Simulation summary

Within r2SCAN ΔSCF on HSE06 geometries, a Si atom (bonded to 1 O at 1.68 Å and 3 Si at 2.39 to 2.49 Å; 1.3 Å from the defect's centre; 0.3 Å into the Si from the Si/SiO2 interface at the channel's upper face) at an O vacancy (charge 0; 0.1 Å into the amorphous SiO2 from the Si/SiO2 interface at the channel's upper face) in a stack of film of Hf0.5Zr0.5O2 on SiO2-covered Si(001) (remark: atoms' shifts narrowly missed their lab check; one small model of the interface; the frozen core made Si's shifts 12% too large in test molecules) is found to have a Si 2p binding energy shift with respect to the same atom without the defect of -0.69 eV.
The reaction Ga* + 3 F* + 2 CO(g) → Ga vacancy + GaF3(CO)2(g) at a top Ga atom (originally bonded to 5 F) on GaF3(01-12), fivefold site (2.01 nm² cell) was studied in HSE06-D3(BJ)//r2SCAN+rVV10 (remark: not checked against measurements), where its overall reaction energy per removed atom equals 3.35 eV.
Within RPBE on r2SCAN+rVV10 geometries, (0001)-oriented wurtzite Ga0.67Sc0.33N between short-circuited rhodium-terminated RhAl(001) electrodes (8 cation planes thick, ordered alloy with zigzag chains of the rarer cation, CsCl-type RhAl strained to fit the film, abrupt single-domain model) (remark: the same calculation in HSE06 missed its lab check) is found to have a Schottky barrier for electrons Φ_Bn (P away from the contact) of 2.05 eV, an n-type Schottky barrier with polarisation pointing towards the interface of 1.58 eV, a p-type Schottky barrier with polarisation pointing away from the interface of 1.11 eV and a hole barrier height for polarization directed toward the interface of 1.58 eV.
An F atom (in F5Mo; bonded to Mo, and to In of the surface) of reacted MoF6 (split into F5MoO (with O from the slab, on In) and F (on In)) on hydroxylated (111) surface of bixbyite-type In2O3 with a bridging OH coverage of 3.4 nm⁻² (coverage 0.56 per nm²) was studied in r2SCAN+rVV10 (remark: other products may be lower), where its r(F-Mo) equals 2.12 Å, its adsorbate–surface F–In bond length equals 2.11 Å and its z − z(top heavy atom of the adsorbate-free surface) equals 0.4 Å.
Within DD-PBE0 on HSE06 geometries, the (V_O + N_O) complex in zircon (ZrSiO4) (charge 0, spin 1/2, about Cs symmetry, nucleus: N with 1 Si at 1.64 Å and 2 Zr at 2.11 to 2.12 Å, part of the defect, 1.64 Å from the atom with the most spin) (remark: this charge is never the stable one) is found to have a ¹⁴N Fermi contact hyperfine constant of 14.8 MHz, a nitrogen-14 anisotropic hyperfine parameter (A∥ − a)/2 of 6.28 MHz, an e²Qq/h (¹⁴N) of 1.12 MHz and a Voronoi spin population of the atom of 0.109 electrons.
An N atom (in C9H17N2Zr; bonded to 2 C and Zr, and to Zr of the surface) of the adsorbed product of the step O-H* + ZrCp(NMe2)3 → O-Zr(C5H5)(NMe2)2* + HNMe2 on hydroxylated (001) surface of monoclinic ZrO2 with 7.5 bridging OH groups per nm² (coverage 0.93 per nm²) was studied in HSE06 ΔSCF on r2SCAN+rVV10 geometries (remark: not checked against measurements; the product may have lower forms), where its N 1s core-level binding-energy shift relative to N bonded to 2 C and Zr in gaseous ZrCp(NMe2)3, averaged over 3 such atoms equals 0.11 eV.
Within PBEsol on HSE06 geometries, a Ge dangling bond (backed by three Ge) (charge -1; 0.2 Å into the Ge from the interface; nearest its centre are Ge at 0.0 Å, Ge at 2.5 Å and Ge at 2.5 Å) in a stack of HfO2 film on the Ge(001) substrate (remark: atoms' shifts narrowly missed their lab check; one small model of the interface; includes a wider rearrangement of the stack) is found to have an initial-state contribution to the defect-induced Ge 2p binding-energy shift of an atom 0.0 Å from the defect's center of -0.56 eV, an initial-state contribution to the defect-induced Ge 2p binding-energy shift ΔE_B, averaged over 3 atoms at a distance of 2.5 Å from the defect center of -0.35 eV, an initial-state contribution to the defect-induced O 1s binding-energy shift of an atom 3.0 Å from the defect's center of 0.01 eV, an initial-state contribution to the defect-induced O 1s binding-energy shift of an atom 3.1 Å from the defect's center of 0.01 eV, an initial-state contribution to the defect-induced O 1s binding-energy shift of an atom 3.4 Å from the defect's center of 0.20 eV and an initial-state contribution to the defect-induced O 1s binding-energy shift of an atom 3.5 Å from the defect's center of -0.25 eV.
the transition state of the gas-phase silylation Al(CH3)3 + Si2Cl6 → Al(SiCl3)(CH3)2 + SiCl3CH3 (singlet path) was studied in ωB97X-D3(BJ), where its length of the breaking Al–C bond equals 2.07 Å, its Al–C Mayer BO (bond being broken) equals 0.66, its length of the breaking Si–Si bond equals 2.34 Å, its Mayer bond order for the silicon–silicon bond being cleaved equals 0.89, its d(Al–Si) of the forming bond equals 3.35 Å and its BO_Mayer(Al–Si) of the forming bond equals 0.00.
Si–N bond cleavage in the silicon nitride cluster model Si(OH)F2-NHSiH3 by F⁻ with NH4⁺ in aqueous solution (3 further explicit waters, etchant at 1 mol/L, its parts already together, associative path) was studied in r2SCAN-D4/SMD//B3LYP-D4 (remark: this method missed its lab check; ωB97M-V's Si-N barriers are far below those from measured etch rates), where its Gibbs free energy of activation ΔG‡ at 25 °C for the greatest climb from the reactants or any previously reached minimum equals 36.9 kJ mol⁻¹ and its log₁₀(k_TST/s⁻¹) per bond (25 °C, [preassociated etchant] = 1 M) equals 6.3.
an N vacancy near the interface of SiO2 on Si3N4 (model 2) (2.2 Å into the amorphous Si3N4 from interface 2, at a site bonded to 3 Si, Fermi level at the VBM of amorphous Si3N4, against N2 molecules) was studied in HSE06 (remark: one site in one model; not converged with the cell's size; not checked against measurements), where its E^f (q = +3) equals -2.21 eV and its E^f (q = +2) equals 0.26 eV.
gaseous SnH2(CO)⁻ (doublet, in loosely held pieces, anion of: carbonyldihydridotin) was studied in ωB97X-D3(BJ), where its zero-point vibrational energy equals 0.418 eV, its ω_min (harmonic) equals 51 cm^-1 and its highest normal-mode frequency (harmonic) equals 2214 cm^-1.
R3m-phase InGaZnO4 doped on the Zn site at V/(V + Zn) = 11.1 at.% (1.4×10²¹ V atoms/cm³) (crystal with Ga and Zn in separate layers, periodic array of neutral dopants, at the undoped r2SCAN lattice, no spin-orbit coupling) was studied in LAK on r2SCAN geometries (remark: the same calculation in HSE06 missed its lab check), where its absorption-edge blueshift of the pristine host in the rigid-band approximation (RBA) at equivalent electron doping equals 1.323 eV, its rigid-band electron optical effective mass of the undoped host at equal carrier density equals 0.466 m0 and its bare plasma energy for the same number of electrons in the rigid bands of the undoped host equals 2.01 eV.
Within RPBE on PBEsol geometries, W-site Ar at an edge dislocation with b ∥ ⟨100⟩ in wolfram in Im-3m, #229 (Burgers vector ⟨100⟩, line along ⟨011⟩, glide plane (011), one defect per 8.9 Å of line) (remark: the same calculation in r2SCAN missed its lab check) is found to have a binding energy to the dislocation (positive = attractive) of 4.06 eV.
Within harmonic transition-state theory on r2SCAN+rVV10//rev-vdW-DF2, the reaction Co(Me-amd)2* + H* → Co(Me-amd)* + HMe-amd* on Co(0001) (HMe-amd: N,N'-dimethylacetamidine, Me-amd: N,N'-dimethylacetamidinate) (remark: the same calculation in rev-vdW-DF2 missed its lab check on barriers; its magnetic state may differ from rev-vdW-DF2's) is found to have a common logarithm of the rate constant of the forward reaction in s⁻¹ per site, at 200 °C and unit coverages of -3.4, a common logarithm of the rate constant of the forward reaction in s⁻¹ per site, at 300 °C and unit coverages of -0.2, a common logarithm of the rate constant of the forward reaction in s⁻¹ per site, at 400 °C and unit coverages of 2.1 and a log10 of the backward rate constant in site⁻¹ s⁻¹ at 300 °C and unit coverages of 2.0.
Within binary-encounter-Bethe (BEB) theory on G0W0 levels//ωB97X-D3(BJ), gaseous W(CO)3(NH3) (name: amminetricarbonyltungsten) (remark: not checked against measurements) is found to have a total EI cross section (8 eV) of 0.503 Å², a total EI cross section (10 eV) of 1.89 Å², a total EI cross section (12 eV) of 3.10 Å², a total EI cross section (15 eV) of 5.00 Å², a total EI cross section (20 eV) of 8.99 Å² and a total EI cross section (30 eV) of 14.7 Å².
Within rev-vdW-DF2//r2SCAN+rVV10, the reaction Fe(en)* + 2 Cl* → Fe vacancy + FeCl2(en)(g) (en = ethylenediamine) at a top Fe atom (originally bonded to 5 Cl) on FeCl2(10-14) (1.50 nm² cell) (remark: not checked against measurements; includes a rearrangement of the surface; its electronic state is in doubt; the vacancy's form may be peculiar to r2SCAN+rVV10) is found to have a ΔE_des of the etch product of 1.24 eV.
BAs (space group F-43m) doped with O to 1.1×10²¹ cm⁻³ (3.12% substitution of As) (periodic array of neutral dopants, at the undoped r2SCAN lattice, site symmetry mm2, no spin-orbit coupling) was studied in HSE06 on r2SCAN geometries (remark: not checked against measurements; another form is close in energy, and other methods may prefer it), where its conduction band velocity renormalization v/v_undoped at the nominal Fermi level for one electron per dopant (corrected for Brillouin-zone folding) equals 0.93, its unfolded conduction-band spectral weight at the Fermi level expected for one electron per dopant equals 76 %, its O contribution to the conduction band at the energy reached by filling it with one electron per dopant equals 0.9 % and its projection of the pristine host conduction band onto the atom the dopant replaces, at the Fermi energy assuming one electron per dopant equals 1.7 %.
thermal atomic layer deposition of ruthenium on Ru(10-11) with Ru(C6H6)(CHD) as precursor and O3 as co-reactant (doses: 10 Pa for 2 s then 100 Pa for 10 s, with 5 s purges, chd: 1,3-cyclohexadiene) was studied in a mean-field microkinetic model on rev-vdW-DF2 (worse than guessing on published processes) (remark: this model missed its lab check; the model has no sink for the precursor's carbon, so any that stays limits growth; saturation is unsure, as dense layers rebuild the surface; rests on which adsorbates are assumed to crowd each other; the precursor may go on decomposing, so the real window may end far lower; the film may be impure), where its lower bound of the atomic layer deposition temperature window, scanned over 50–400 °C equals 300 °C.
An ordered monolayer of the thiol C6H6S (R-SH → RS* + H*, R = phenyl, H* on a surface anion) on clean rutile TiO2 (110) surface (3.49 molecules per nm², 2 per cell) was studied in rev-vdW-DF2 (remark: sensitive to the slab's thickness; protons moved, so the layer isn't quite the equation's product), where its average number of bonds anchoring the adsorbate to the surface equals 1 per molecule and its average S(molecule)–Ti(surface) bond distance equals 2.65 Å.
Within r2SCAN with HSE06 band edges, the point defect Li_Al in rhombohedral lanthanum aluminium oxide in R-3c, #167 (remark: a further charge may be stable) is found to have a q_max (stable charge states) of 0.00 e and a minimum stable charge q_min of -2 e.
a Pca2_1 ZrO2 (001) slab in vacuum (6 cation layers) (polar axis c, 1×2 cell, with 2 × (OH⁻ added on the positive face and H⁺ added on the negative face), doped with 2 In for Zr and 1 O vacancy per 53 Å² cell, dopants in the outermost cation layer at the polarization's negative face) was studied in r2SCAN+rVV10 (remark: not checked against measurements), where its mean doping-induced bond-vector change in cation layer 1 from the positive polar face equals 0.01 Å, its mean doping-induced bond-vector change in cation layer 2 from the positive polar face equals 0.01 Å, its mean doping-induced bond-vector change in cation layer 3 from the positive polar face equals 0.02 Å, its mean doping-induced bond-vector change in cation layer 4 from the positive polar face equals 0.06 Å, its mean doping-induced bond-vector change in cation layer 5 from the positive polar face equals 0.24 Å and its mean doping-induced bond-vector change in cation layer 6 from the positive polar face equals 0.75 Å.
The (Ti_Si + Be_Si) complex in 4H-carborundum (on the hexagonal site of Si and the quasi-cubic site of Si, net spin 2 μB at charge 0 and 1 μB at charge -1) was studied in DD-r2SCAN (remark: the spin is unsure; such values missed their lab check), where its E(q = 0, R_eq of q = -1) − E(q = 0, R_eq of q = 0) equals 0.34 eV, its dimensionless Huang–Rhys coupling constant S for the defect relaxing in charge state 0 from its charge -1 geometry equals 6.5, its ħΩ (charge 0, 0/-1 configuration coordinate) equals 44 meV, its E(q = -1, R_eq of q = 0) − E(q = -1, R_eq of q = -1) equals 0.55 eV, its dimensionless Huang–Rhys coupling constant S for the defect relaxing in charge state -1 from its charge 0 geometry equals 7.2 and its ħΩ (charge -1, 0/-1 configuration coordinate) equals 72 meV.
Within r2SCAN, the (H_i + Sn_Ge) complex in diamond-cubic germanium (at the measured lattice, charge -1, C3v symmetry, local vibrational mode: the highest of 2, mainly a stretch of Ge-H) (remark: the cell may be too small) is found to have a Δω_harm (H→D at the defect) of -413.1 cm^-1 and a harmonic H/D frequency ratio with the defect's H replaced by D of 1.409.
The (Zr_Al + Zn_Al) complex in wurtzite aluminium nitride (in its lowest form at each charge) was studied in r2SCAN (remark: not checked against measurements), where its V_rel (q = -1, E_F = VBM) equals 13.2 Å³, its relaxation volume for q = -1, E_F at the CBM equals 6.4 Å³, its rate of change of the formation energy with equibiaxial tensile strain in (001), charge -1, Fermi level at the top of the valence band equals -466 meV/%, its strain derivative of the defect formation energy for uniaxial stress along [100] (tensile strain positive), charge state -1, E_F at the VBM, minimum over defect orientations equals -172 meV/% and its formation energy change per unit tensile strain under [100] uniaxial stress, highest value over orientations, q = -1, E_F at the valence band maximum equals -156 meV/%.